Calculated properties

intermetallic LaPdPt (Cmcm, orthorhombic)
functional: r²SCAN
Pd quadrupolar coupling magnitude: 249 MHz
frequency of the uppermost Pd NQR line: 67.9 MHz

cesium indium vanadium chloride (CsInVCl$_6$) (P312, trigonal)
functional: r2SCAN+U+rVV10
E$_f$: -1.69 eV atom⁻¹

CuCd3Br8 (C2/m)
functional: HSE
calculated band gap E$_g$: 2.12 eV

intermetallic Ba$_2$Pt$_3$AgZn$_4$ (P$\bar{4}$m2, tetragonal)
functional: r²SCAN
average Bader volume per Ba atom: 24.6 Å3
average Bader volume per Pt atom: 27.1 Å3
average Bader volume per Ag atom: 21.0 Å3
average Bader volume per Zn atom: 15.0 Å3

SrHfPt (P4/nmm)
functional: r²SCAN
density of states at the Fermi energy: 0.76 per eV per atom

intermetallic TiPdIn$_2$ (P4/mmm, tetragonal)
functional: r²SCAN
net spin moment: 0.00 μB/atom

Ti4RhAu (P4/mmm)
functional: r²SCAN
density of states at the Fermi energy including spin-orbit interaction: 0.49 per eV per atom

intermetallic Sr$_3$Ag$_4$Sn$_2$ (C2/m, monoclinic)
functional: r²SCAN
average Bader volume per Sr atom: 20.6 Å3
average Bader volume per Ag atom: 29.4 Å3
average Bader volume per Sn atom: 34.1 Å3